According to r2SCAN molecular dynamics, the recoil ejection of F from the surface of Si(100)-(2×1), with one OH and one H on each dimer, and every OH on the same side of the row, then modified (OH replaced by F: 1.7 per nm²) (kick along the outward normal to the F atom, which has 1 F-Si bond to the surface and lies 0.66 Å below the highest atom, 1.18 nm² cell at 0 K, one trajectory after a recoil of 6.878 eV) has a magnetisation integrated within the F's atomic spheres at t = 6.72 fs of 0.00 Bohr magnetons, a magnetisation integrated within the F's atomic spheres at t = 14.71 fs of 0.00 Bohr magnetons, a magnetisation integrated within the F's atomic spheres at t = 23.7 fs of 0.00 Bohr magnetons, a magnetisation integrated within the F's atomic spheres at t = 34.2 fs of 0.40 Bohr magnetons, a magnetisation integrated within the F's atomic spheres at t = 47.7 fs of 0.47 Bohr magnetons and a magnetisation integrated within the F's atomic spheres at t = 62.7 fs of 0.50 Bohr magnetons. According to LAK on r2SCAN geometries, an In atom (bonded to 5 O; to 6 O without the defect; 3.59 Å from the defect) at an O vacancy holding one H (charge +1; as H on metal; the missing O was bonded to 2 Ga and 1 Zn; nearest metals Ga at 1.8 Å, Ga at 2.1 Å, Zn at 2.7 Å, In at 3.6 Å and In at 3.9 Å) in amorphous InGaZnO4 of low density (5.24 g/cm³) (remark: such values missed their lab check, which had only other elements; a learned potential made the glass) has a C_Q(¹¹⁵In) of -309 MHz. According to harmonic transition-state theory on RPBE//rev-vdW-DF2, hydrogen transfer from adsorbed Ta(NH3)I3 to the N-terminated ε-TaN(10-11) surface to form adsorbed Ta(NH2)I3 (remark: further bonds break past the saddle) has a log10 of the forward rate constant in s⁻¹ at 200 °C of 6.9, a log10 of the forward rate constant in s⁻¹ at 300 °C of 7.9, a log10 of the forward rate constant in s⁻¹ at 400 °C of 8.6 and a log10 of the backward rate constant in site⁻¹ s⁻¹ at 300 °C and unit coverages of -1.8. According to r2SCAN+rVV10, the reaction [C3H7O]* + HfCl4 → Cl* + [C3H7O]HfCl3* at a full inhibitor layer of isopropanol (bound by iPrOH → C3H7O* + ½ H2; 3.8 per nm²), less one molecule per cell, on bare Ru(0001) (1.57 nm² cell) (remark: not checked against measurements; a higher saddle may lie on the way; an unconfirmed saddle) has a ΔE‡ relative to the separated reactants of -3.20 eV and a ΔE‡ (from the adsorbed state) of 0.22 eV. According to transition-state theory on r2SCAN+rVV10, one NH3 molecule in amorphous SiO2 network (remark: not checked against measurements; a learned potential made the glass; uncertain by an order of magnitude or more; a real film may be far more permeable; in some cells a lower path may be missing) has a median log10 gas permeability over 5 cells (mol·m⁻¹·s⁻¹·Pa⁻¹, dilute limit, 200 °C) of -18.4, a median log10 gas permeability over 5 cells (mol·m⁻¹·s⁻¹·Pa⁻¹, dilute limit, 400 °C) of -17.5 and a median log10 gas permeability over 5 cells (mol·m⁻¹·s⁻¹·Pa⁻¹, dilute limit, 900 °C) of -16.5. According to GGA-PBEsol, the band of the antisymmetric Mo-O stretch of O bonded to Hf and Mo (mixed with the bend of OH bonded to two Hf; 3 modes per cell) at the reacting site after the step O-H* + MoO2Cl2 → O-MoO2Cl* + HCl on hydroxylated m-HfO2(-111) with 2.3 terminal and 2.3 bridging OH groups per nm² (1.3 nm² cell) (remark: not checked against measurements; the product may have lower forms) has an infrared intensity I_⊥ (per cell, field perpendicular to the surface plane) of 47 km/mol. According to rev-vdW-DF2, W-site Pb in free-standing 2H-WS2 single layer (remark: the same atoms are lower as another defect; a lower bound, as the guest's own compounds aren't counted; not checked against measurements) has a neutral dopant formation energy in W-rich conditions with fcc Pb as the dopant reference of 6.80 eV and a neutral dopant formation energy in S-rich conditions with fcc Pb as the dopant reference of 4.31 eV. According to r²SCAN, polar orthorhombic (Pca21) HfO2 with Gd on 3.12% of the cation sites, Sc on 3.12% of the cation sites and compensating vacancies on 1.56% of the O sites (stress-free, one quasi-random Hf30GdScO63 cell, uniform polarization reversal with oxygen crossing the cation planes, through Pbcm) (remark: the same calculation in r2SCAN+rVV10 missed its lab check; real films switch at far lower fields) has a forward intrinsic coercive field (maximum-slope estimate from the switching path) of 18.9 MV/cm and an intrinsic switching field from the maximum slope of the energy path, backward of 19.0 MV/cm.